DFT results

We ran DFT-r2SCAN on an O atom (bonded to 3 In and 1 Zn; 3.19 Å from the defect) at an O vacancy (charge +2; the missing O was bonded to 4 In; nearest metals In at 2.3 Å, In at 2.5 Å, In at 2.6 Å, In at 2.9 Å and In at 3.2 Å) in non-crystalline In–Ga–Zn oxide with [In]:[Ga]:[Zn] = 3:2:1 (remark: not checked against measurements; a learned potential made the glass; without the cell's charged background, about 0.2 eV higher per unit of positive charge; with the core hole its sign may differ) and found that its initial-state O 1s core-level shift (CLS) from the mean O binding energy in the defect-free film is 0.46 eV and its initial-state contribution to the O 1s binding energy shift, referenced to the same atom with no defect present is 0.20 eV.
When an O atom (bonded to 1 Ga and 3 Zn; 3.96 Å from the defect) at an O vacancy holding one H (charge -1; as H on metal; the missing O was bonded to 2 Ga and 1 Zn; nearest metals Ga at 1.8 Å, Ga at 1.8 Å, Zn at 2.4 Å, Zn at 3.0 Å and Zn at 3.3 Å) in Ga-Zn-O in the amorphous phase (Ga:Zn at. ratio 1:1) is calculated with DFT-r2SCAN (remark: not checked against measurements; a learned potential made the glass; metals trap two of the electrons; without the cell's charged background, about 0.2 eV higher per unit of positive charge; with the core hole its sign may differ), the initial-state O 1s core-level shift (CLS) from the mean O binding energy in the defect-free film is 0.28 eV and the initial-state contribution to the O 1s binding energy shift, referenced to the same atom with no defect present is -0.11 eV.
When an O atom (bonded to 1 In, 1 Ga and 2 Zn; 3.15 Å from the defect) at an O vacancy (charge 0; the missing O was bonded to 1 In and 2 Ga; nearest metals Ga at 1.5 Å, Ga at 1.8 Å, In at 2.9 Å, In at 2.9 Å and Zn at 3.2 Å) in non-crystalline In–Ga–Zn oxide with [In]:[Ga]:[Zn] = 1:2:1 is calculated with DFT-r2SCAN (remark: not checked against measurements; a learned potential made the glass; with the core hole its sign may differ), the initial-state O 1s core-level shift (CLS) from the mean O binding energy in the defect-free film is -0.11 eV and the initial-state contribution to the O 1s binding energy shift, referenced to the same atom with no defect present is -0.20 eV.
We ran DFT-r2SCAN on an O atom (bonded to 3 In and 1 Ga; 2.60 Å from the defect) at an O vacancy holding one H (charge -1; as H on metal; the missing O was bonded to 3 In; nearest metals In at 2.1 Å, In at 2.6 Å, In at 2.6 Å, Ga at 2.6 Å and Ga at 3.1 Å) in amorphous In-Ga-Zn oxide (In:Ga:Zn = 2:1:3) (remark: not checked against measurements; a learned potential made the glass; the structure isn't a minimum in HSE06; it may ionize in a larger cell; metals trap two of the electrons, and in HSE06 such forms are almost never as stable as charge +1; without the cell's charged background, about 0.2 eV higher per unit of positive charge; with the core hole its sign may differ) and found that its initial-state O 1s core-level shift (CLS) from the mean O binding energy in the defect-free film is 0.05 eV and its initial-state contribution to the O 1s binding energy shift, referenced to the same atom with no defect present is 0.09 eV.
We ran DFT-r2SCAN on an O atom (bonded to 1 In and 2 Ga; 3.98 Å from the defect) at an O vacancy holding two H (charge 0; as two H on metals; the missing O was bonded to 2 In and 1 Ga; nearest metals Ga at 1.9 Å, Ga at 2.7 Å, In at 2.9 Å, Ga at 3.2 Å and In at 3.3 Å) in amorphous In-Ga oxide (In:Ga = 1:2) (remark: not checked against measurements; a learned potential made the glass; with the core hole its sign may differ) and found that its initial-state O 1s core-level shift (CLS) from the mean O binding energy in the defect-free film is 0.10 eV and its initial-state contribution to the O 1s binding energy shift, referenced to the same atom with no defect present is -0.03 eV.
When an O atom (bonded to 1 Ga and 2 Zn; to 1 Ga and 3 Zn without the defect; 3.71 Å from the defect) at an O vacancy (charge +2; the missing O was bonded to 3 Zn; nearest metals Zn at 1.8 Å, Zn at 1.9 Å, Ga at 3.0 Å, Ga at 3.1 Å and Ga at 3.2 Å) in Ga-Zn-O in the amorphous phase (Ga:Zn at. ratio 1:2) is calculated with DFT-r2SCAN (remark: not checked against measurements; a learned potential made the glass; includes a lasting rearrangement of the glass; without the cell's charged background, about 0.2 eV higher per unit of positive charge; with the core hole its sign may differ), the initial-state O 1s core-level shift (CLS) from the mean O binding energy in the defect-free film is -0.05 eV and the initial-state contribution to the O 1s binding energy shift, referenced to the same atom with no defect present is -0.24 eV.
We ran DFT-r2SCAN on an O atom (bonded to 3 In; to 3 In and 1 Zn without the defect; 3.72 Å from the defect) at an O vacancy (charge +2; the missing O was bonded to 3 In; nearest metals In at 2.3 Å, In at 2.3 Å, In at 2.4 Å, Zn at 3.1 Å and In at 3.6 Å) in amorphous In-Zn oxide (In:Zn = 2:1) (remark: not checked against measurements; a learned potential made the glass; without the cell's charged background, about 0.2 eV higher per unit of positive charge; with the core hole its sign may differ) and found that its initial-state O 1s core-level shift (CLS) from the mean O binding energy in the defect-free film is 0.10 eV and its initial-state contribution to the O 1s binding energy shift, referenced to the same atom with no defect present is -0.03 eV.
When an O atom (bonded to 2 In and 1 Ga; 2.89 Å from the defect) at an O vacancy holding one H (charge +1; as H on metal; the missing O was bonded to 2 In and 2 Zn; nearest metals Zn at 1.9 Å, In at 2.0 Å, Zn at 2.3 Å, In at 2.4 Å and Ga at 3.4 Å) in a-InGaZnO₄ model prepared by cooling at 3 K/ps is calculated with DFT-r2SCAN (remark: not checked against measurements; a learned potential made the glass; without the cell's charged background, about 0.2 eV higher per unit of positive charge; with the core hole its sign may differ), the initial-state O 1s core-level shift (CLS) from the mean O binding energy in the defect-free film is -0.14 eV and the initial-state contribution to the O 1s binding energy shift, referenced to the same atom with no defect present is 0.08 eV.
We ran DFT-r2SCAN on an O atom (bonded to 2 In and 1 Ga; 3.05 Å from the defect) at interstitial H (charge +1; as a hydroxyl; nearest metals Ga at 2.3 Å, Ga at 2.5 Å, In at 2.7 Å, In at 2.8 Å and Ga at 3.3 Å) in In-Ga-O in the amorphous phase (In:Ga at. ratio 1:1) (remark: not checked against measurements; a learned potential made the glass; includes a lasting rearrangement of the glass; without the cell's charged background, about 0.2 eV higher per unit of positive charge; with the core hole its sign may differ) and found that its initial-state O 1s core-level shift (CLS) from the mean O binding energy in the defect-free film is -0.10 eV and its initial-state contribution to the O 1s binding energy shift, referenced to the same atom with no defect present is 0.03 eV.
When an O atom (bonded to 2 Ga and 1 Zn; 3.91 Å from the defect) at interstitial H (charge -1; as H on metal; nearest metals Ga at 1.6 Å, Ga at 2.3 Å, Ga at 2.5 Å, Ga at 2.7 Å and Ga at 3.0 Å) in non-crystalline In–Ga–Zn oxide with [In]:[Ga]:[Zn] = 2:3:1 is calculated with DFT-r2SCAN (remark: not checked against measurements; a learned potential made the glass; usually not the lowest form at this charge; without the cell's charged background, about 0.2 eV higher per unit of positive charge; with the core hole its sign may differ), the initial-state O 1s core-level shift (CLS) from the mean O binding energy in the defect-free film is 0.44 eV and the initial-state contribution to the O 1s binding energy shift, referenced to the same atom with no defect present is -0.06 eV.
We ran DFT-r2SCAN on an O atom (bonded to 3 In and 1 Ga; 3.28 Å from the defect) at an O vacancy holding one H (charge -1; as H on metal; the missing O was bonded to 2 In, 1 Ga and 1 Zn; nearest metals In at 1.7 Å, Ga at 1.8 Å, Zn at 2.3 Å, In at 2.5 Å and Zn at 3.8 Å) in non-crystalline In–Ga–Zn oxide with [In]:[Ga]:[Zn] = 4:1:1 (remark: not checked against measurements; a learned potential made the glass; metals trap two of the electrons, and in HSE06 such forms are almost never as stable as charge +1; without the cell's charged background, about 0.2 eV higher per unit of positive charge; with the core hole its sign may differ) and found that its initial-state O 1s core-level shift (CLS) from the mean O binding energy in the defect-free film is 0.67 eV and its initial-state contribution to the O 1s binding energy shift, referenced to the same atom with no defect present is 0.13 eV.
We ran DFT-r2SCAN on an O atom (bonded to 4 In; 3.10 Å from the defect) at an O vacancy holding one H (charge +1; as H on metal; the missing O was bonded to 4 In; nearest metals In at 2.0 Å, In at 2.4 Å, In at 2.5 Å, In at 2.6 Å and In at 3.4 Å) in amorphous In2O3 (remark: not checked against measurements; a learned potential made the glass; without the cell's charged background, about 0.2 eV higher per unit of positive charge; with the core hole its sign may differ) and found that its initial-state O 1s core-level shift (CLS) from the mean O binding energy in the defect-free film is -0.19 eV and its initial-state contribution to the O 1s binding energy shift, referenced to the same atom with no defect present is 0.12 eV.
We ran DFT-r2SCAN on an O atom (bonded to 3 Ga; to 2 Ga without the defect; 2.51 Å from the defect) at an O vacancy (charge 0; the missing O was bonded to 3 Ga and 1 Zn; nearest metals Ga at 1.6 Å, Ga at 1.8 Å, Ga at 2.1 Å, Zn at 2.7 Å and Ga at 3.5 Å) in amorphous Ga-Zn oxide (Ga:Zn = 5:1) (remark: not checked against measurements; a learned potential made the glass; with the core hole its sign may differ) and found that its initial-state O 1s core-level shift (CLS) from the mean O binding energy in the defect-free film is 0.28 eV and its initial-state contribution to the O 1s binding energy shift, referenced to the same atom with no defect present is 0.29 eV.
When an O atom (bonded to 3 Ga; 3.88 Å from the defect) at interstitial H (charge -1; as a hydroxyl; nearest metals Ga at 2.4 Å, In at 2.6 Å, Ga at 2.7 Å, Ga at 2.9 Å and Ga at 2.9 Å) in In-Ga-O in the amorphous phase (In:Ga at. ratio 1:5) is calculated with DFT-r2SCAN (remark: not checked against measurements; a learned potential made the glass; metals trap two of the electrons, and in HSE06 such forms are almost never as stable as charge +1; without the cell's charged background, about 0.2 eV higher per unit of positive charge; with the core hole its sign may differ), the initial-state O 1s core-level shift (CLS) from the mean O binding energy in the defect-free film is 0.47 eV and the initial-state contribution to the O 1s binding energy shift, referenced to the same atom with no defect present is 0.16 eV.
We ran DFT-r2SCAN on an O atom (bonded to 3 In and 1 Zn; 3.01 Å from the defect) at an O vacancy (charge 0; the missing O was bonded to 2 In and 1 Zn; nearest metals In at 2.0 Å, In at 2.1 Å, Zn at 2.6 Å, Zn at 2.8 Å and Zn at 3.4 Å) in In-Zn-O in the amorphous phase (In:Zn at. ratio 1:3) (remark: not checked against measurements; a learned potential made the glass; it may ionize in a larger cell; with the core hole its sign may differ) and found that its initial-state O 1s core-level shift (CLS) from the mean O binding energy in the defect-free film is -0.43 eV and its initial-state contribution to the O 1s binding energy shift, referenced to the same atom with no defect present is -0.06 eV.
When an O atom (bonded to 4 In; 3.80 Å from the defect) at interstitial H (charge +1; as a hydroxyl; nearest metals Zn at 2.5 Å, Zn at 2.5 Å, In at 2.7 Å, In at 3.0 Å and In at 3.0 Å) in In-Zn-O in the amorphous phase (In:Zn at. ratio 1:1) is calculated with DFT-r2SCAN (remark: not checked against measurements; a learned potential made the glass; without the cell's charged background, about 0.2 eV higher per unit of positive charge; with the core hole its sign may differ), the initial-state O 1s core-level shift (CLS) from the mean O binding energy in the defect-free film is 0.48 eV and the initial-state contribution to the O 1s binding energy shift, referenced to the same atom with no defect present is -0.03 eV.
When an O atom (bonded to 3 In and 1 Zn; 1.85 Å from the defect) at an O vacancy (charge +2; the missing O was bonded to 2 In and 2 Zn; nearest metals In at 2.1 Å, Zn at 2.4 Å, In at 2.5 Å, Zn at 2.7 Å and Zn at 2.9 Å) in non-crystalline In–Ga–Zn oxide with [In]:[Ga]:[Zn] = 5:1:3 is calculated with DFT-r2SCAN (remark: not checked against measurements; a learned potential made the glass; includes a lasting rearrangement of the glass; without the cell's charged background, about 0.2 eV higher per unit of positive charge; with the core hole its sign may differ), the initial-state O 1s core-level shift (CLS) from the mean O binding energy in the defect-free film is 0.11 eV and the initial-state contribution to the O 1s binding energy shift, referenced to the same atom with no defect present is 0.23 eV.
When an O atom (bonded to 2 In and 1 Ga; 3.43 Å from the defect) at interstitial H (charge +1; as a hydroxyl; nearest metals In at 2.5 Å, In at 2.6 Å, Ga at 2.6 Å, In at 3.0 Å and In at 3.3 Å) in In-Ga-O in the amorphous phase (In:Ga at. ratio 2:1) is calculated with DFT-r2SCAN (remark: not checked against measurements; a learned potential made the glass; without the cell's charged background, about 0.2 eV higher per unit of positive charge; with the core hole its sign may differ), the initial-state O 1s core-level shift (CLS) from the mean O binding energy in the defect-free film is -0.15 eV and the initial-state contribution to the O 1s binding energy shift, referenced to the same atom with no defect present is 0.16 eV.
When an O atom (bonded to 2 In and 1 Zn; 3.21 Å from the defect) at an O vacancy (charge +2; the missing O was bonded to 3 In; nearest metals In at 2.3 Å, In at 2.5 Å, In at 3.0 Å, In at 3.6 Å and In at 3.7 Å) in In-Zn-O in the amorphous phase (In:Zn at. ratio 5:1) is calculated with DFT-r2SCAN (remark: not checked against measurements; a learned potential made the glass; includes a lasting rearrangement of the glass; without the cell's charged background, about 0.2 eV higher per unit of positive charge; with the core hole its sign may differ), the initial-state O 1s core-level shift (CLS) from the mean O binding energy in the defect-free film is -0.56 eV and the initial-state contribution to the O 1s binding energy shift, referenced to the same atom with no defect present is -0.10 eV.
When an O atom (bonded to 3 Ga; 2.77 Å from the defect) (the lower in shift of 2 such) at interstitial H (charge -1; as H on metal; nearest metals Ga at 1.6 Å, Ga at 2.5 Å, Ga at 3.0 Å, Ga at 3.2 Å and Ga at 3.3 Å) in amorphous Ga2O3 is calculated with DFT-r2SCAN (remark: not checked against measurements; a learned potential made the glass; usually not the lowest form at this charge; includes a lasting rearrangement of the glass; without the cell's charged background, about 0.2 eV higher per unit of positive charge; with the core hole its sign may differ), the initial-state O 1s core-level shift (CLS) from the mean O binding energy in the defect-free film is 0.12 eV and the initial-state contribution to the O 1s binding energy shift, referenced to the same atom with no defect present is -0.27 eV.
We ran DFT-r2SCAN on an O atom (bonded to 1 Ga and 3 Zn; 2.99 Å from the defect) at an O vacancy holding two H (charge +2; as one H on metal and a hydroxyl; the missing O was bonded to 2 In and 2 Zn; nearest metals Zn at 1.9 Å, In at 2.2 Å, In at 2.5 Å, Zn at 2.6 Å and Ga at 3.3 Å) in amorphous In-Ga-Zn oxide (In:Ga:Zn = 1:1:2) (remark: not checked against measurements; a learned potential made the glass; without the cell's charged background, about 0.2 eV higher per unit of positive charge; with the core hole its sign may differ) and found that its initial-state O 1s core-level shift (CLS) from the mean O binding energy in the defect-free film is 0.58 eV and its initial-state contribution to the O 1s binding energy shift, referenced to the same atom with no defect present is 0.04 eV.
When an O atom (bonded to 2 Ga and 1 Zn; 2.70 Å from the defect) at an O vacancy with one H 4.1 Å away (charge -1; as H on metal; the missing O was bonded to 2 Ga and 1 Zn; the metals nearest to the vacant site are Zn at 1.3 Å, Ga at 1.4 Å, Ga at 2.5 Å, Ga at 3.3 Å and Ga at 3.7 Å) in Ga-Zn-O in the amorphous phase (Ga:Zn at. ratio 2:1) is calculated with DFT-r2SCAN (remark: not checked against measurements; a learned potential made the glass; metals trap two of the electrons; includes a lasting rearrangement of the glass; without the cell's charged background, about 0.2 eV higher per unit of positive charge; with the core hole its sign may differ), the initial-state O 1s core-level shift (CLS) from the mean O binding energy in the defect-free film is 0.00 eV and the initial-state contribution to the O 1s binding energy shift, referenced to the same atom with no defect present is -0.33 eV.
When an O atom (bonded to 2 In and 2 Zn; 3.45 Å from the defect) at an O vacancy (charge +2; the missing O was bonded to 2 In and 2 Zn; nearest metals In at 2.2 Å, Zn at 2.5 Å, Zn at 2.5 Å, Zn at 2.9 Å and Zn at 3.2 Å) in non-crystalline In–Ga–Zn oxide with [In]:[Ga]:[Zn] = 5:1:6 is calculated with DFT-r2SCAN (remark: not checked against measurements; a learned potential made the glass; includes a lasting rearrangement of the glass; without the cell's charged background, about 0.2 eV higher per unit of positive charge; with the core hole its sign may differ), the initial-state O 1s core-level shift (CLS) from the mean O binding energy in the defect-free film is -0.07 eV and the initial-state contribution to the O 1s binding energy shift, referenced to the same atom with no defect present is -0.03 eV.
When an O atom (bonded to 1 In and 3 Zn; 3.32 Å from the defect) at an O vacancy holding two H (charge +2; as one H on metal and a hydroxyl; the missing O was bonded to 2 In and 2 Zn; nearest metals Zn at 1.9 Å, In at 2.4 Å, Zn at 2.7 Å, In at 2.7 Å and Zn at 3.1 Å) in In-Zn-O in the amorphous phase (In:Zn at. ratio 1:2) is calculated with DFT-r2SCAN (remark: not checked against measurements; a learned potential made the glass; without the cell's charged background, about 0.2 eV higher per unit of positive charge; with the core hole its sign may differ), the initial-state O 1s core-level shift (CLS) from the mean O binding energy in the defect-free film is -0.01 eV and the initial-state contribution to the O 1s binding energy shift, referenced to the same atom with no defect present is -0.02 eV.
We ran DFT-r2SCAN on an O atom (neighbours Zn at 1.93 Å (which has 3 O), Zn at 1.97 Å (4 O), Zn at 2.01 Å (4 O), Zn at 2.02 Å (4 O); 2.79 Å from the defect) at an O vacancy (charge 0; the missing O was bonded to 5 Zn; nearest metals Zn at 1.9 Å, Zn at 2.0 Å, Zn at 2.1 Å, Zn at 2.4 Å and Zn at 2.6 Å) in Ga-Zn-O in the amorphous phase (Ga:Zn at. ratio 1:5) (remark: not checked against measurements; a learned potential made the glass; with the core hole its sign may differ) and found that its initial-state O 1s core-level shift (CLS) from the mean O binding energy in the defect-free film is 0.17 eV and its initial-state contribution to the O 1s binding energy shift, referenced to the same atom with no defect present is 0.29 eV.
We ran DFT-r2SCAN on an O atom (bonded to 3 In and 1 Zn; 3.02 Å from the defect) at an O vacancy holding two H (charge 0; as two H on metals; the missing O was bonded to 2 Ga and 1 Zn; nearest metals Ga at 1.6 Å, Ga at 2.1 Å, Zn at 2.1 Å, Ga at 3.2 Å and In at 3.5 Å) in non-crystalline In–Ga–Zn oxide with [In]:[Ga]:[Zn] = 10:1:1 (remark: not checked against measurements; a learned potential made the glass; includes a lasting rearrangement of the glass; with the core hole its sign may differ) and found that its initial-state O 1s core-level shift (CLS) from the mean O binding energy in the defect-free film is -0.05 eV and its initial-state contribution to the O 1s binding energy shift, referenced to the same atom with no defect present is 0.24 eV.
We ran DFT-r2SCAN on an O atom (bonded to 2 In, 1 Ga and 1 Zn; to 2 In and 1 Ga without the defect; 3.36 Å from the defect) at an O vacancy (charge +2; the missing O was bonded to 3 In; nearest metals In at 2.4 Å, In at 2.5 Å, In at 3.0 Å, Zn at 3.1 Å and In at 3.2 Å) in amorphous In-Ga-Zn oxide (In:Ga:Zn = 3:1:1) (remark: not checked against measurements; a learned potential made the glass; without the cell's charged background, about 0.2 eV higher per unit of positive charge; with the core hole its sign may differ) and found that its initial-state O 1s core-level shift (CLS) from the mean O binding energy in the defect-free film is 0.11 eV and its initial-state contribution to the O 1s binding energy shift, referenced to the same atom with no defect present is 0.13 eV.
We ran DFT-r2SCAN on an O atom (bonded to 3 Ga; 2.36 Å from the defect) at an O vacancy holding two H (charge +2; as one H on metal and a hydroxyl; the missing O was bonded to 3 Ga and 1 Zn; nearest metals Ga at 1.8 Å, Ga at 2.0 Å, Ga at 2.4 Å, Zn at 2.7 Å and Ga at 3.5 Å) in amorphous In-Ga-Zn oxide (In:Ga:Zn = 1:4:1) (remark: not checked against measurements; a learned potential made the glass; without the cell's charged background, about 0.2 eV higher per unit of positive charge; with the core hole its sign may differ) and found that its initial-state O 1s core-level shift (CLS) from the mean O binding energy in the defect-free film is 0.95 eV and its initial-state contribution to the O 1s binding energy shift, referenced to the same atom with no defect present is 1.09 eV.